Simulation summary

CrB-type SrSi (Cmcm), (010) surface by r²SCAN (remark: on (010), next to Si and Sr) -> DFT-r2SCAN reaction barrier for H₂ dissociation from the adsorbed molecular precursor 0.24 eV, E_a(H₂(g) dissociative adsorption, r2SCAN) 0.17 eV, r2SCAN energy of H₂ fragments coadsorbed on neighboring sites -0.11 eV, E_TS for H₂ dissociation in r2SCAN 0.17 eV
Mn3Co4Ge (I4/mmm) by r²SCAN -> degree of elongation of the equilibrium particle shape 1, ECS flatness 1.034, area fraction of the dominant facet family in the Wulff shape 20 %, average surface energy γ_avg of the Wulff particle 2.21 J/m2, nanoparticle formation energy (size 5 nm) 0.003 eV/atom, sphericity Ψ of the equilibrium particle shape 0.96
GeSe₂ (Fdd2, No. 43) by HSE06+D3 -> theoretical band gap 2.5 eV; vs experiment: GeSe2 (amorphous): optical gap = 2.2 eV (optical absorption)
zirconium tungsten oxide ZrW₂O₈ (C2/c, No. 15) by r²SCAN -> formation energy per atom -2.7 eV/atom